Relaxed structures from a DFT study of these cases:
- a Ge dangling bond (backed by two Si and one Ge) with added O near the interface of SiO2 on relaxed Si0.5Ge0.5(001)
- a Ge dangling bond (backed by two Si and one Ge) near the interface of SiO2 on relaxed Si0.5Ge0.5(001)

They can include metastable forms and reference structures, such as a clean host or a free molecule. Learned potentials proposed many of the starting structures, and made any amorphous part.

A periodic cell (Ge47H3O73Si89, charge -1), relaxed in r2SCAN:
212
Lattice="11.1006 0 0 0 11.1006 0 0.0499 0.6202 30.3851" pbc="T T T"
O 10.424 5.551 0.116
O 10.953 0.372 0.313
O 5.369 9.187 0.394
O 3.53 10.965 0.431
Ge 6.637 1.165 0.522
Ge 1.679 7.327 0.484
Si 4.696 4.78 0.698
Si 6.615 6.302 0.729
Si 0.963 1.48 0.798
Si 9.931 10.283 0.808
Si 9.52 4.453 0.905
Si 5.85 8.306 1.7
Si 2.711 0.325 1.816
Ge 5.623 2.934 1.921
Si 2.851 5.742 1.872
Ge 0.103 8.574 1.93
Si 8.231 0.167 2.042
Ge 10.975 3.042 2.104
Si 8.19 5.652 2.319
Ge 4.233 7.185 3.222
Ge 4.121 1.59 3.292
Si 1.456 4.388 3.305
Si 6.976 9.744 3.293
Si 1.533 9.903 3.3
Ge 9.727 7.18 3.351
Ge 9.593 1.577 3.455
Si 6.933 4.171 3.55
Ge 5.532 11.181 4.643
Ge 0.033 0.131 4.695
Si 2.781 2.998 4.708
Ge 0.033 5.722 4.719
Ge 5.506 5.682 4.737
Si 2.857 8.534 4.694
Si 8.364 8.529 4.765
Si 8.323 2.922 4.925
Ge 1.421 1.575 6.095
Si 4.109 4.34 6.144
Ge 1.459 7.133 6.096
Ge 6.987 7.083 6.107
Si 4.16 9.88 6.114
Si 9.723 9.89 6.132
Ge 6.928 1.463 6.158
Si 9.732 4.351 6.155
Ge 0.03 2.978 7.529
Ge 5.539 2.953 7.51
Si 2.762 5.701 7.52
Si 8.341 5.689 7.514
Ge 0.035 8.529 7.514
Ge 5.578 8.524 7.498
Si 2.783 11.245 7.476
Si 8.344 11.212 7.532
Ge 4.119 1.542 8.899
Ge 9.7 1.548 8.906
Si 1.424 4.341 8.922
Si 6.982 4.315 8.891
Ge 4.147 7.109 8.89
Ge 9.694 7.104 8.897
Si 1.445 9.9 8.9
Si 6.979 9.871 8.911
Si 2.787 2.973 10.286
Si 8.337 2.958 10.286
Ge 5.557 5.679 10.274
Ge 11.095 5.684 10.301
Si 2.8 8.532 10.287
Si 8.322 8.509 10.28
Ge 5.562 11.246 10.289
Ge 0.036 11.25 10.307
Si 9.683 9.87 11.635
Ge 1.45 1.593 11.719
Ge 6.958 1.586 11.696
Si 4.146 4.321 11.666
Si 9.688 4.306 11.683
Ge 1.425 7.11 11.667
Ge 6.95 7.109 11.678
Si 4.166 9.883 11.685
Si 2.778 5.665 13.034
Si 8.305 5.667 13.029
Ge 11.085 8.527 13.028
Si 8.327 11.223 13.009
Ge 5.541 3.012 13.116
Ge 11.116 3.005 13.119
Ge 5.532 8.502 13.105
Si 2.85 11.273 13.071
Si 1.436 9.9 14.341
Ge 9.666 1.524 14.414
Ge 9.7 7.01 14.4
Si 7.018 9.86 14.425
Si 1.467 4.364 14.519
Si 6.932 4.435 14.507
Ge 4.052 7.076 14.475
Ge 4.222 1.536 14.556
Si 8.306 2.975 15.758
Si 2.688 8.541 15.784
Si 8.386 8.47 15.758
Ge 0.065 11.245 15.76
Si 2.759 2.927 15.915
Ge 0.074 5.764 15.934
Ge 5.663 11.127 15.913
Ge 5.516 5.828 15.951
Si 10.197 9.419 16.931
Ge 3.575 10.37 16.97
Si 7.117 1.528 17.134
Si 0.85 7.774 17.069
Si 1.114 1.714 17.209
Ge 9.898 4.066 17.241
Si 6.998 7.263 17.248
Si 4.206 4.283 17.253
O 11.096 2.792 17.724
O 8.354 0.94 18.09
O 7.749 6.074 18.083
H 3.955 9.714 18.319
Si 5.463 2.603 18.376
O 3.32 5.118 18.412
O 6.465 8.34 18.38
O 9.815 9.851 18.485
O 1.663 0.936 18.585
O 4.296 1.499 18.735
O 1.027 7.637 18.729
Si 8.849 5.348 19.02
Si 8.923 11.002 19.183
Si 2.87 1.533 19.486
O 0.896 5.162 19.533
Si 2.402 4.611 19.648
O 9.828 6.519 19.599
O 2.386 3.034 19.738
O 6.09 3.036 19.823
Si 0.326 6.654 19.799
Si 6.607 9.054 19.82
O 7.623 10.302 19.852
O 9.857 0.661 20.294
O 8.085 4.684 20.298
O 5.176 9.605 20.378
Si 6.656 4.142 20.832
O 3.126 0.876 20.93
O 5.558 5.327 20.919
O 7.134 7.955 20.914
O 2.939 5.08 21.093
O 3.968 7.415 21.122
O 0.648 7.138 21.308
Si 4.215 5.896 21.595
Si 4.377 8.898 21.599
Si 10.409 11.374 21.767
O 9.863 9.873 22
O 0.907 11.327 22.042
O 3.062 9.683 22.086
Si 2.512 11.207 22.19
O 6.849 3.436 22.266
Si 6.873 7.929 22.508
O 5.467 8.702 22.811
O 9.782 1.275 22.863
Si 0.546 6.896 22.894
O 6.851 6.407 23.038
O 4.236 5.775 23.213
O 10.995 5.466 23.27
O 8.039 8.618 23.347
Si 9.558 9.096 23.368
O 3.054 0.678 23.61
O 1.982 7.031 23.608
O 10.669 7.971 23.577
Si 6.531 3.023 23.788
O 5.121 2.26 23.923
Si 9.245 1.966 24.21
O 9.706 3.488 24.174
O 7.633 1.945 24.272
Si 3.212 6.31 24.348
Si 10.081 4.994 24.515
Si 7.149 5.892 24.545
O 9.611 10.051 24.633
Si 3.997 1.408 24.705
O 6.575 4.381 24.691
O 8.751 5.884 24.725
O 2.735 5.051 25.226
O 3.925 7.392 25.31
O 3.082 2.466 25.508
O 9.811 1.295 25.575
O 6.5 6.94 25.607
O 4.654 11.502 25.811
O 10.897 5.067 25.902
Si 10.163 10.85 25.877
O 0.665 10.658 26.024
Si 3.151 3.887 26.253
Si 5.173 7.56 26.325
O 5.257 9.121 26.761
O 4.597 4.167 26.917
Si 4.493 10.518 27.103
O 9.473 10.261 27.222
O 2.906 10.265 27.32
Si 1.444 10.903 27.427
O 2.146 3.862 27.493
Si 10.614 5.022 27.484
O 1.393 1.379 27.715
O 4.944 6.679 27.666
O 9.108 5.532 27.813
O 10.807 3.505 28.064
Si 5.147 5.125 28.095
O 6.699 4.698 28.244
O 0.571 6.039 28.186
Si 1.186 2.861 28.293
O 5.015 11.148 28.522
Si 10.15 9.696 28.578
O 0.615 10.157 28.599
O 10.197 8.097 28.723
Si 7.972 5.383 28.952
Si 0.158 7.045 29.392
O 4.402 4.942 29.521
O 7.443 6.784 29.623
H 7.404 2.298 29.666
O 1.588 2.853 29.849
O 9.321 10.316 29.812
O 8.577 4.43 30.134
Si 5.048 11.265 30.167
H 2.759 8.944 30.342

A periodic cell (Ge47H3O73Si89, net moment 1 μB), relaxed in r2SCAN:
212
Lattice="11.1006 0 0 0 11.1006 0 0.0499 0.6202 30.3851" pbc="T T T"
O 10.418 5.558 0.126
O 10.948 0.377 0.318
O 5.368 9.193 0.389
O 3.527 10.967 0.437
Ge 6.63 1.171 0.518
Ge 1.672 7.334 0.482
Si 4.687 4.783 0.696
Si 6.608 6.304 0.726
Si 0.96 1.482 0.801
Si 9.925 10.288 0.809
Si 9.513 4.457 0.908
Si 5.845 8.312 1.693
Si 2.707 0.329 1.818
Ge 5.619 2.939 1.919
Si 2.843 5.749 1.87
Ge 0.099 8.581 1.93
Si 8.223 0.175 2.04
Ge 10.971 3.048 2.105
Si 8.182 5.66 2.32
Ge 4.225 7.195 3.218
Ge 4.115 1.599 3.291
Si 1.448 4.397 3.303
Ge 9.719 7.189 3.348
Si 6.968 9.753 3.29
Si 1.527 9.91 3.301
Ge 9.585 1.586 3.452
Si 6.924 4.18 3.55
Ge 5.524 11.19 4.64
Ge 0.026 0.141 4.691
Si 2.774 3.008 4.705
Ge 0.025 5.731 4.715
Ge 5.498 5.693 4.732
Si 2.852 8.543 4.694
Si 8.357 8.539 4.761
Si 8.316 2.932 4.922
Ge 1.413 1.586 6.091
Si 4.1 4.352 6.139
Ge 1.451 7.142 6.091
Ge 6.979 7.094 6.102
Si 4.152 9.892 6.115
Si 9.715 9.902 6.127
Ge 6.92 1.472 6.152
Si 9.725 4.363 6.152
Si 2.774 0.16 7.477
Ge 0.024 2.99 7.525
Ge 5.533 2.967 7.501
Si 2.753 5.712 7.515
Si 8.333 5.702 7.51
Ge 0.027 8.541 7.507
Ge 5.573 8.535 7.495
Si 8.336 11.224 7.527
Ge 4.112 1.564 8.894
Ge 9.69 1.562 8.898
Si 6.973 4.329 8.885
Si 1.415 4.357 8.918
Ge 4.139 7.121 8.882
Ge 9.686 7.12 8.891
Si 1.433 9.912 8.895
Si 6.974 9.883 8.908
Si 2.782 2.995 10.284
Si 8.329 2.974 10.278
Ge 5.549 5.692 10.268
Ge 11.084 5.701 10.295
Si 2.791 8.543 10.275
Si 8.317 8.523 10.279
Ge 0.022 11.263 10.3
Ge 5.554 11.263 10.276
Si 9.68 9.882 11.639
Ge 1.439 1.61 11.7
Ge 6.949 1.599 11.686
Si 4.141 4.342 11.673
Si 9.677 4.323 11.676
Ge 1.418 7.126 11.659
Ge 6.945 7.119 11.673
Si 4.157 9.898 11.665
Si 2.768 5.692 13.038
Si 8.296 5.681 13.028
Ge 11.08 8.53 13.032
Si 8.319 11.243 13.004
Si 2.839 11.287 13.043
Ge 5.547 3.031 13.113
Ge 11.111 3.022 13.103
Ge 5.521 8.522 13.088
Si 1.415 9.943 14.329
Ge 9.658 1.548 14.397
Ge 9.688 7.023 14.403
Si 7.011 9.864 14.41
Ge 4.187 1.567 14.522
Si 1.452 4.383 14.503
Si 6.925 4.453 14.514
Ge 4.056 7.105 14.475
Si 8.32 3.002 15.757
Si 2.617 8.538 15.774
Si 8.37 8.479 15.765
Ge 0.026 11.258 15.751
Si 2.75 2.961 15.898
Ge 0.059 5.768 15.932
Ge 5.719 11.24 15.861
Ge 5.509 5.846 15.965
Si 10.175 9.429 16.942
Ge 3.919 10.062 16.965
Si 0.808 7.765 17.101
Si 7.152 1.58 17.169
Si 1.103 1.73 17.17
Ge 9.903 4.073 17.259
Si 4.204 4.291 17.256
Si 7.002 7.265 17.261
O 11.099 2.788 17.731
O 8.368 0.945 18.102
O 7.769 6.08 18.08
O 1.748 0.861 18.442
Si 5.461 2.612 18.389
O 3.314 5.117 18.411
O 6.464 8.338 18.392
H 3.996 9.78 18.455
O 9.804 9.852 18.497
O 4.318 1.462 18.675
O 1.011 7.622 18.746
Si 8.847 5.34 19.034
Si 8.919 11.003 19.207
Si 2.885 1.489 19.421
O 2.364 2.987 19.636
Si 2.405 4.571 19.643
O 0.907 5.144 19.551
O 9.831 6.493 19.63
Si 0.33 6.632 19.831
Si 6.612 9.04 19.843
O 6.023 3.038 19.857
O 7.607 10.306 19.855
O 9.856 0.663 20.304
O 8.067 4.646 20.278
O 5.164 9.562 20.38
O 3.113 0.836 20.865
Si 6.638 4.14 20.851
O 5.572 5.354 20.927
O 7.15 7.945 20.925
O 2.976 4.984 21.088
O 3.914 7.384 21.118
O 0.662 7.123 21.329
Si 4.205 5.871 21.6
Si 4.355 8.858 21.604
Si 10.411 11.375 21.782
O 9.857 9.877 22.007
O 0.912 11.328 22.023
O 3.056 9.674 22.077
Si 2.516 11.203 22.165
O 6.842 3.438 22.279
Si 6.875 7.909 22.523
O 5.45 8.654 22.804
O 9.796 1.282 22.872
Si 0.546 6.896 22.92
O 6.87 6.39 23.052
O 4.226 5.764 23.215
O 10.998 5.465 23.29
O 8.027 8.627 23.353
Si 9.548 9.101 23.379
O 3.071 0.697 23.566
O 1.984 7.037 23.623
O 10.66 7.975 23.58
Si 6.535 3.02 23.806
O 5.122 2.268 23.936
Si 9.246 1.968 24.221
O 9.687 3.495 24.173
O 7.634 1.931 24.27
Si 3.212 6.307 24.36
Si 10.083 4.99 24.535
Si 7.162 5.888 24.569
O 9.605 10.064 24.636
Si 3.991 1.409 24.699
O 6.593 4.375 24.71
O 8.763 5.894 24.75
O 2.732 5.047 25.232
O 3.934 7.389 25.31
O 3.067 2.46 25.5
O 9.815 1.302 25.585
O 6.505 6.941 25.617
O 4.633 11.488 25.799
O 10.902 5.044 25.918
Si 10.16 10.854 25.887
O 0.662 10.656 26.031
Si 3.143 3.877 26.255
Si 5.175 7.558 26.334
O 5.255 9.119 26.768
O 4.59 4.155 26.919
Si 4.483 10.513 27.102
O 9.466 10.262 27.226
O 2.9 10.252 27.327
Si 1.44 10.896 27.435
O 2.139 3.854 27.494
Si 10.612 5.011 27.5
O 1.394 1.372 27.727
O 4.939 6.671 27.669
O 9.105 5.524 27.818
O 10.804 3.496 28.085
Si 5.14 5.116 28.096
O 6.693 4.691 28.248
O 0.566 6.034 28.197
Si 1.185 2.854 28.302
O 5.005 11.156 28.517
Si 10.141 9.694 28.582
O 0.607 10.152 28.606
O 10.186 8.095 28.726
Si 7.965 5.38 28.954
Si 0.149 7.047 29.395
O 4.395 4.938 29.524
O 7.436 6.783 29.622
H 7.401 2.308 29.667
O 9.314 10.315 29.817
O 1.594 2.852 29.857
O 8.57 4.432 30.142
Si 5.041 11.271 30.161
H 2.754 8.952 30.346

A periodic cell (Ge47H3O73Si89, charge +1), relaxed in r2SCAN:
212
Lattice="11.1006 0 0 0 11.1006 0 0.0499 0.6202 30.3851" pbc="T T T"
O 10.441 5.549 0.143
O 10.953 0.367 0.323
O 5.381 9.191 0.384
O 3.539 10.961 0.44
Ge 6.641 1.164 0.511
Ge 1.686 7.333 0.48
Si 4.697 4.78 0.693
Si 6.618 6.3 0.725
Si 0.967 1.473 0.792
Si 9.93 10.278 0.81
Si 9.524 4.45 0.909
Si 5.855 8.31 1.687
Si 2.715 0.325 1.814
Ge 5.63 2.934 1.913
Si 2.854 5.747 1.869
Ge 0.112 8.575 1.929
Si 8.231 0.171 2.039
Ge 10.982 3.04 2.102
Si 8.193 5.655 2.32
Ge 4.236 7.193 3.215
Ge 4.125 1.597 3.286
Si 1.459 4.392 3.298
Ge 9.73 7.185 3.345
Si 6.977 9.748 3.288
Si 1.537 9.907 3.3
Ge 9.596 1.581 3.448
Si 6.933 4.175 3.546
Ge 5.532 11.185 4.636
Ge 0.036 0.138 4.688
Si 2.786 3.005 4.701
Ge 0.035 5.726 4.711
Ge 5.508 5.691 4.728
Si 2.865 8.541 4.693
Si 8.369 8.536 4.757
Si 8.328 2.929 4.919
Ge 6.931 1.467 6.145
Ge 1.425 1.583 6.086
Si 4.112 4.35 6.134
Ge 1.463 7.138 6.085
Ge 6.991 7.09 6.097
Si 4.165 9.888 6.117
Si 9.727 9.899 6.123
Si 9.736 4.359 6.151
Si 2.786 0.161 7.475
Ge 0.038 2.987 7.523
Ge 5.546 2.965 7.492
Si 2.765 5.709 7.512
Si 8.345 5.701 7.508
Ge 0.041 8.539 7.5
Ge 5.59 8.529 7.496
Si 8.347 11.22 7.522
Ge 4.126 1.57 8.889
Ge 9.699 1.561 8.893
Si 6.984 4.325 8.879
Si 1.426 4.358 8.917
Ge 4.151 7.114 8.881
Ge 9.701 7.119 8.885
Si 1.444 9.909 8.889
Si 6.993 9.88 8.909
Si 2.797 2.999 10.286
Si 8.342 2.976 10.274
Ge 5.561 5.681 10.27
Ge 11.096 5.703 10.293
Si 2.802 8.54 10.268
Si 8.342 8.523 10.284
Ge 0.031 11.259 10.293
Ge 5.568 11.265 10.265
Si 4.172 9.898 11.647
Ge 1.441 1.613 11.687
Ge 6.962 1.594 11.676
Si 4.154 4.339 11.69
Si 9.689 4.326 11.671
Ge 1.431 7.128 11.657
Ge 6.966 7.109 11.662
Si 9.708 9.88 11.652
Si 2.774 5.702 13.047
Si 8.311 5.679 13.028
Si 2.847 11.281 13.021
Si 8.34 11.253 12.999
Ge 0.023 3.026 13.096
Ge 5.573 3.018 13.125
Ge 5.539 8.528 13.065
Ge 11.105 8.519 13.058
Si 1.432 9.976 14.343
Ge 9.671 1.558 14.391
Ge 9.696 7.019 14.415
Si 7.034 9.853 14.383
Ge 4.151 1.567 14.51
Si 1.455 4.391 14.502
Si 6.943 4.449 14.516
Ge 4.096 7.113 14.462
Si 8.347 3.014 15.759
Si 2.62 8.524 15.795
Si 8.379 8.484 15.769
Ge 5.773 11.272 15.837
Ge 11.119 11.267 15.757
Si 2.747 2.977 15.9
Ge 0.065 5.764 15.942
Ge 5.522 5.834 15.961
Si 10.179 9.434 16.953
Ge 4.135 9.901 16.952
Si 0.801 7.756 17.126
Si 7.183 1.606 17.185
Si 1.103 1.74 17.165
Si 6.995 7.269 17.249
Ge 9.91 4.082 17.283
Si 4.211 4.294 17.26
O 11.101 2.784 17.749
O 8.384 0.943 18.1
O 7.772 6.134 18.114
O 6.356 8.364 18.324
O 1.804 0.825 18.376
Si 5.47 2.615 18.393
O 3.317 5.122 18.404
O 9.81 9.851 18.505
H 3.92 9.964 18.455
O 4.339 1.442 18.634
O 1.013 7.618 18.763
Si 8.84 5.357 19.054
Si 8.909 10.993 19.216
Si 2.907 1.473 19.392
O 0.91 5.133 19.536
O 2.369 2.969 19.57
Si 2.406 4.556 19.631
O 9.84 6.489 19.654
Si 6.561 9.032 19.806
O 7.573 10.285 19.805
O 6.008 3.029 19.867
Si 0.34 6.618 19.851
O 9.823 0.66 20.317
O 8.05 4.641 20.269
O 5.112 9.55 20.337
O 3.132 0.828 20.835
Si 6.625 4.14 20.86
O 5.558 5.352 20.916
O 7.101 7.92 20.862
O 2.977 4.942 21.08
O 3.875 7.367 21.09
O 0.686 7.1 21.341
Si 4.187 5.861 21.593
Si 4.317 8.842 21.578
Si 10.413 11.383 21.79
O 3.027 9.671 22.048
O 9.91 9.868 22.005
O 0.92 11.382 21.987
Si 2.518 11.213 22.147
O 6.841 3.439 22.281
Si 6.859 7.899 22.474
O 5.431 8.64 22.757
O 9.784 1.268 22.887
Si 0.542 6.873 22.934
O 6.875 6.39 23.025
O 4.213 5.771 23.203
O 11.006 5.435 23.285
O 8.013 8.652 23.264
Si 9.543 9.088 23.362
O 3.082 0.695 23.544
O 1.972 7.036 23.644
O 10.627 7.937 23.569
Si 6.529 3.025 23.812
O 5.117 2.272 23.928
Si 9.238 1.954 24.24
O 9.7 3.474 24.206
O 7.626 1.937 24.275
Si 3.211 6.306 24.367
Si 10.087 4.978 24.538
Si 7.165 5.895 24.549
O 9.579 10.024 24.639
Si 3.991 1.405 24.692
O 6.581 4.388 24.7
O 8.764 5.884 24.725
O 2.747 5.041 25.234
O 3.941 7.392 25.303
O 3.063 2.451 25.492
O 9.791 1.265 25.595
O 6.514 6.96 25.588
O 4.634 11.482 25.787
O 10.908 5.064 25.917
Si 10.141 10.817 25.888
O 0.645 10.627 26.023
Si 3.148 3.865 26.255
Si 5.185 7.559 26.325
O 5.256 9.117 26.767
O 4.595 4.134 26.924
Si 4.48 10.51 27.094
O 9.453 10.226 27.229
O 2.895 10.252 27.313
Si 1.43 10.884 27.422
O 2.138 3.843 27.488
Si 10.619 5.012 27.499
O 4.959 6.657 27.649
O 1.376 1.361 27.705
O 9.112 5.527 27.817
O 10.801 3.492 28.072
Si 5.151 5.105 28.09
O 6.702 4.68 28.249
O 0.576 6.023 28.206
Si 1.179 2.841 28.287
O 5 11.153 28.511
Si 10.14 9.677 28.587
O 0.604 10.142 28.601
O 10.191 8.079 28.743
Si 7.972 5.374 28.952
Si 0.161 7.037 29.402
O 4.404 4.943 29.52
O 7.441 6.776 29.623
H 7.42 2.306 29.667
O 1.592 2.835 29.843
O 9.317 10.304 29.822
O 8.582 4.43 30.141
Si 5.048 11.266 30.153
H 2.767 8.954 30.35

A periodic cell (Ge47H3O73Si89, charge +1), relaxed in HSE06:
212
Lattice="11.1006 0 0 0 11.1006 0 0.0499 0.6202 30.3851" pbc="T T T"
O 10.427 5.563 0.176
O 10.942 0.36 0.354
O 5.378 9.188 0.404
Ge 6.64 1.16 0.522
Ge 1.683 7.327 0.505
O 3.544 10.957 0.463
Si 4.697 4.792 0.723
Si 0.958 1.469 0.792
Si 6.615 6.301 0.759
Si 9.926 10.269 0.831
Si 9.516 4.456 0.933
Si 5.851 8.313 1.708
Si 2.71 0.331 1.822
Ge 5.63 2.933 1.924
Si 2.853 5.748 1.896
Ge 0.111 8.572 1.953
Si 8.226 0.167 2.053
Ge 10.985 3.042 2.112
Si 8.189 5.656 2.348
Ge 4.232 7.201 3.233
Ge 4.119 1.603 3.298
Si 1.458 4.392 3.317
Si 6.974 9.749 3.304
Si 1.536 9.914 3.313
Ge 9.726 7.188 3.367
Ge 9.592 1.583 3.457
Si 6.928 4.171 3.562
Ge 5.527 11.188 4.644
Ge 0.033 0.142 4.697
Si 2.784 3.009 4.716
Ge 0.032 5.726 4.725
Ge 5.506 5.694 4.737
Si 2.863 8.551 4.706
Si 8.365 8.541 4.774
Si 8.327 2.93 4.932
Ge 1.421 1.586 6.098
Si 4.108 4.356 6.144
Ge 1.462 7.143 6.094
Ge 6.988 7.091 6.108
Si 4.162 9.896 6.129
Si 9.723 9.906 6.133
Ge 6.927 1.468 6.154
Si 9.732 4.362 6.163
Si 2.783 0.164 7.484
Ge 0.035 2.992 7.533
Ge 5.545 2.971 7.498
Si 2.763 5.714 7.52
Si 8.343 5.703 7.517
Ge 0.038 8.544 7.507
Ge 5.587 8.534 7.504
Si 8.345 11.224 7.53
Ge 4.122 1.576 8.895
Ge 9.695 1.566 8.901
Si 6.982 4.329 8.885
Si 1.427 4.363 8.924
Ge 4.148 7.12 8.888
Ge 9.698 7.126 8.892
Si 1.443 9.915 8.896
Si 6.993 9.884 8.915
Si 2.795 3.006 10.291
Si 8.338 2.983 10.279
Ge 5.559 5.687 10.273
Ge 11.096 5.709 10.296
Si 2.798 8.547 10.272
Si 8.339 8.529 10.289
Ge 0.03 11.265 10.297
Ge 5.566 11.27 10.267
Si 4.168 9.904 11.648
Ge 1.44 1.619 11.692
Ge 6.959 1.6 11.679
Si 4.151 4.345 11.692
Si 9.686 4.333 11.671
Ge 1.43 7.136 11.662
Ge 6.962 7.116 11.667
Si 9.707 9.885 11.654
Si 2.773 5.706 13.047
Si 8.31 5.684 13.026
Si 2.846 11.286 13.019
Si 8.34 11.257 12.996
Ge 5.57 3.026 13.125
Ge 11.12 3.035 13.097
Ge 5.533 8.535 13.067
Ge 11.102 8.527 13.061
Si 1.437 9.98 14.343
Ge 9.668 1.564 14.39
Ge 9.691 7.026 14.415
Si 7.036 9.861 14.379
Ge 4.146 1.574 14.509
Si 1.452 4.401 14.5
Si 6.946 4.453 14.512
Ge 4.09 7.117 14.466
Si 8.345 3.019 15.759
Si 2.608 8.522 15.793
Si 8.375 8.493 15.764
Ge 5.782 11.29 15.821
Ge 11.125 11.277 15.751
Si 2.74 2.985 15.894
Ge 0.059 5.772 15.938
Ge 5.527 5.835 15.954
Si 10.174 9.449 16.944
Ge 4.141 9.908 16.941
Si 0.786 7.764 17.129
Si 7.177 1.619 17.188
Si 1.101 1.754 17.164
Si 4.206 4.297 17.247
Si 6.995 7.276 17.241
Ge 9.909 4.088 17.277
O 11.094 2.792 17.736
O 8.36 0.959 18.121
O 7.784 6.155 18.108
O 6.338 8.37 18.307
O 1.803 0.841 18.374
Si 5.456 2.622 18.384
O 3.321 5.135 18.387
H 3.919 9.984 18.443
O 9.8 9.877 18.489
O 4.333 1.445 18.624
O 0.986 7.627 18.766
Si 8.834 5.359 19.049
Si 8.895 10.999 19.218
Si 2.906 1.49 19.387
O 2.378 2.988 19.549
O 0.916 5.143 19.517
Si 2.412 4.572 19.612
O 9.836 6.472 19.669
Si 6.543 9.033 19.791
O 7.566 10.274 19.795
O 5.983 3.047 19.854
Si 0.333 6.615 19.854
O 8.03 4.637 20.249
O 9.803 0.653 20.333
O 5.094 9.556 20.312
O 3.129 0.861 20.835
Si 6.611 4.14 20.853
O 5.552 5.354 20.94
O 7.07 7.924 20.851
O 2.978 4.961 21.059
O 3.877 7.382 21.099
O 0.682 7.076 21.348
Si 4.178 5.874 21.597
Si 4.308 8.865 21.565
Si 10.416 11.393 21.799
O 3.019 9.699 22.026
O 9.959 9.869 22.026
O 0.922 11.427 21.98
Si 2.516 11.241 22.143
O 6.841 3.428 22.265
Si 6.841 7.932 22.464
O 5.423 8.687 22.742
O 9.772 1.258 22.901
Si 0.525 6.855 22.94
O 6.853 6.433 23.033
O 4.177 5.781 23.203
O 8.002 8.698 23.223
O 11.003 5.414 23.296
Si 9.54 9.082 23.36
O 3.079 0.703 23.546
O 10.582 7.897 23.556
O 1.943 7.04 23.668
Si 6.524 3.027 23.797
O 5.135 2.238 23.912
Si 9.247 1.946 24.261
O 7.639 1.978 24.288
O 9.77 3.442 24.256
Si 3.192 6.315 24.378
Si 7.139 5.899 24.54
Si 10.086 4.968 24.551
Si 3.999 1.404 24.691
O 6.529 4.401 24.666
O 8.736 5.835 24.701
O 9.573 9.977 24.662
O 2.748 5.052 25.255
O 3.939 7.396 25.302
O 3.095 2.472 25.482
O 9.765 1.223 25.606
O 6.508 6.959 25.593
O 4.621 11.482 25.796
O 10.883 5.118 25.936
Si 10.125 10.782 25.904
O 0.628 10.599 26.033
Si 3.152 3.873 26.267
Si 5.18 7.563 26.326
O 5.246 9.121 26.766
O 4.583 4.148 26.96
Si 4.47 10.511 27.103
O 9.443 10.203 27.25
O 2.886 10.256 27.319
Si 1.417 10.876 27.424
O 2.125 3.827 27.482
Si 10.603 5.021 27.514
O 1.352 1.355 27.684
O 4.957 6.668 27.652
O 9.1 5.53 27.849
O 10.786 3.489 28.049
Si 5.144 5.124 28.115
O 0.566 6.007 28.244
Si 1.157 2.831 28.272
O 6.691 4.692 28.28
O 4.99 11.141 28.525
Si 10.14 9.669 28.605
O 0.599 10.144 28.611
O 10.199 8.075 28.76
Si 7.963 5.38 28.983
Si 0.155 7.029 29.429
O 4.4 4.981 29.546
H 7.422 2.305 29.68
O 7.433 6.777 29.659
O 1.56 2.815 29.828
O 9.321 10.294 29.842
O 8.576 4.436 30.166
Si 5.045 11.258 30.167
H 2.765 8.943 30.367
